According to HSEsol, a (11-20) film of SrNiSi2 (about 10 Å thick (on the ordered crystal's own axes)) has a calculated E_g of 0.00 eV.
At the HISS level, the (110) surface of NbMnFeAl [F-43m] (6.2 Å film) shows a calculated E_g of 0.00 eV.
According to HSE12s, the (100) surface of Cu5Ge [C2/m] (3.8 Å film) has a calculated E_g of 0.00 eV.
According to HISS, Mg2AgInSe4 [Cm] has a calculated E_g of 1.54 eV.
At the DFT-HSE06 level, a (100) film of SrScIn (about 7 Å thick (on the ordered crystal's own axes)) shows a calculated E_g of 0.00 eV.
At the DFT-r2SCAN level, CoPdSn2 [P-3m1] shows a calculated E_g of 0.00 eV.
At the PBEsol+DMFT level, MoMnGaC [P-3m1] shows a calculated E_g of 0.00 eV.
According to DFT-r2SCAN, a (11-20)-oriented surface of Ga2AlBAs4 [R3m] (9.6 Å thick) has a calculated E_g of 0.92 eV.
According to DFT-HSE06, a (100)-oriented surface of MgZn2S2Se [Imm2] (9.7 Å thick) has a calculated E_g of 3.37 eV.
At the DFT-HSE06 level, ScIr2Ga4 [R-3m] shows a calculated E_g of 0.00 eV.
At the HSEsol level, NaIO3 (sodium iodate) [Pnma] shows a calculated E_g of 5.17 eV.
At the DFT-PBEsol level, PtAgCu2 [P4/mmm] shows a calculated E_g of 0.00 eV.
At the DFT-HSE06 level, a (11-20)-oriented surface of MgHgZn2Te4 [P3m1] (8.8 Å thick) shows a calculated E_g of 2.39 eV.
At the TASK level, MgHfTiO5 [Cmc21] shows a calculated E_g of 4.14 eV.
At the DFT-HSE06 level, a (100)-oriented surface of Na2HgSnSe4 [I-4] (6.7 Å thick) shows a calculated E_g of 3.03 eV.
At the MS0 level, the (100) surface of ScZr2Ni2 [P4/mbm] (7.3 Å film) shows a calculated E_g of 0.00 eV.